Simulation summary

Formula, Space group, Theory, Enthalpy of formation [eV atom⁻¹]
ordered WSe₁.₅Te₀.₅, No. 187, rev-vdW-DF2, -0.40